Task: estimate the DFT (r2SCAN) result for Hf2Cu2Be15 (R-3m).
Answer: average Hf Bader charge 1.43 e and average Cu Bader charge -2.14 e

Q: What does DFT (r2SCAN) give for Ra2Lu(BO3)2Cl (P21/m)?
A: The average Ra Bader charge is 1.66 e, the average Lu Bader charge is 2.28 e, the average B Bader charge is 2.39 e, the average O Bader charge is -1.59 e and the average Cl Bader charge is -0.84 e.

Task: estimate the DFT (r2SCAN) result for CsNa2Ge17 (Fd-3m).
Answer: average Cs Bader charge 0.78 e, average Na Bader charge 0.83 e and average Ge Bader charge -0.14 e

Task: estimate the DFT (r2SCAN) result for Pt3Zn5 (Cmmm).
Answer: average Pt Bader charge -0.83 e and average Zn Bader charge 0.50 e

Q: What does DFT (r2SCAN) give for LaNiAu2 (Cmcm)?
A: The average La Bader charge is 1.59 e, the average Ni Bader charge is -0.07 e and the average Au Bader charge is -0.76 e.

Q: What does r2SCAN+rVV10 give for ordered CdSe0.2S0.8 (R3m)?
A: The average Cd Bader charge is 0.91 e, the average Se Bader charge is -0.81 e and the average S Bader charge is -0.93 e.

Task: estimate the DFT (r2SCAN) result for CaPd3Pt2 (P6/mmm).
Answer: average Ca Bader charge 1.49 e, average Pd Bader charge -0.15 e and average Pt Bader charge -0.52 e

Q: What does DFT (r2SCAN) give for Pd5Au6Sn (Immm)?
A: The average Pd Bader charge is 0.00 e, the average Au Bader charge is -0.16 e and the average Sn Bader charge is 0.96 e.

Q: What does r2SCAN+U give for BaWF5 (C2/c)?
A: The average Ba Bader charge is 1.76 e, the average W Bader charge is 2.24 e and the average F Bader charge is -0.80 e.

Task: estimate the DFT (r2SCAN) result for Rh5Pt7 (P-1).
Answer: average Rh Bader charge 0.21 e and average Pt Bader charge -0.15 e

Q: What does r2SCAN+rVV10 give for KLiPaSe3 (P21/m)?
A: The average K Bader charge is 0.83 e, the average Li Bader charge is 0.87 e, the average Pa Bader charge is 2.10 e and the average Se Bader charge is -1.27 e.

Task: estimate the DFT (r2SCAN) result for Sc3Au (Pnma).
Answer: average Sc Bader charge 1.23 e and average Au Bader charge -3.15 e

Task: estimate the DFT (r2SCAN) result for IrSbS (Pbca).
Answer: average Ir Bader charge -0.22 e, average Sb Bader charge 0.80 e and average S Bader charge -0.59 e

Task: estimate the r2SCAN+rVV10 result for Mo2TeSe2S (P3m1).
Answer: average Mo Bader charge 1.02 e, average Te Bader charge -0.27 e, average Se Bader charge -0.54 e and average S Bader charge -0.70 e

Q: What does DFT (r2SCAN) give for Rb2Mg5P4 (Cmcm)?
A: The average Rb Bader charge is 0.75 e, the average Mg Bader charge is 1.60 e and the average P Bader charge is -2.37 e.

Q: What does DFT (r2SCAN) give for La3Ge5 (Cmcm)?
A: The average La Bader charge is 1.38 e and the average Ge Bader charge is -0.83 e.

Q: What does r2SCAN+U give for CuRuO3 (Im-3)?
A: The average Cu Bader charge is 1.11 e, the average Ru Bader charge is 1.92 e and the average O Bader charge is -1.01 e.

Q: What does r2SCAN+rVV10 give for CsDy(C2O4)(SO4)·H2O (P21/c)?
A: The average Cs Bader charge is 0.92 e, the average Dy Bader charge is 2.34 e, the average H Bader charge is 0.64 e, the average C Bader charge is 1.75 e, the average S Bader charge is 4.11 e and the average O Bader charge is -1.35 e.

Q: What does DFT (r2SCAN) give for Sr2YGaS5 (Cmc21)?
A: The average Sr Bader charge is 1.56 e, the average Y Bader charge is 2.02 e, the average Ga Bader charge is 1.27 e and the average S Bader charge is -1.28 e.

Q: What does r2SCAN+rVV10 give for Ca6PtBi2 (P-62m)?
A: The average Ca Bader charge is 1.30 e, the average Pt Bader charge is -3.37 e and the average Bi Bader charge is -2.21 e.

Task: estimate the r2SCAN+U result for Fe7Ti3O15 (Cc).
Answer: average Fe Bader charge 1.74 e, average Ti Bader charge 2.36 e and average O Bader charge -1.28 e

Task: estimate the DFT (r2SCAN) result for BaNi4Sb12 (Im-3).
Answer: average Ba Bader charge 1.25 e, average Ni Bader charge -0.23 e and average Sb Bader charge -0.03 e

Q: What does DFT (r2SCAN) give for Ca3Pd8Pt (R-3m)?
A: The average Ca Bader charge is 1.42 e, the average Pd Bader charge is -0.42 e and the average Pt Bader charge is -0.87 e.

Task: estimate the DFT (r2SCAN) result for Ti3NiPd3As4 (Pm).
Answer: average Ti Bader charge 1.47 e, average Ni Bader charge -0.07 e, average Pd Bader charge -0.49 e and average As Bader charge -0.72 e